Q: What does r2SCAN give for HfCoSi in Pnma (+5.4% shear strain between [001] and [100])?
A: The average nearest-neighbor distance ⟨d_NN⟩ is 2.431 Å, the shortest center-to-vertex distance in the Co coordination polyhedron is 2.310 Å and the longest Co bond length in the first coordination shell is 2.485 Å.